Calculated properties

When the (100) surface of cesium lithium chloride CsLiCl2 in P4/nmm (12.1 Å thick film) is calculated with HISS, the E_vac − E_CBM is 1.01 eV.